## EuAg₂Si₂ (europium silver silicide) (space group I4/mmm), +1.6% biaxial strain in the (110) plane
r2SCAN meta-GGA results
density of states within about 0.2 eV of the Fermi level: 0.988 states/eV per atom
spin polarisation near the Fermi level: 73.08 %
largest spin moment on one atom: 6.412 μB

## V4Al3 (space group I4/mmm)
PET-OMAD-S (machine-learned potential) results
bulk modulus: 136 GPa